Simulation summary

PBEsol+U gives trigonal RhCoCuF6 (P312) a maximum local spin moment of 2.714 μ_B. r²SCAN gives rhombohedral Au3LiNa2C6 (R32) a hole effective mass (harmonic mean over directions) of 0.856 mₑ and a median photon energy hν for optical transitions of 5.020 eV.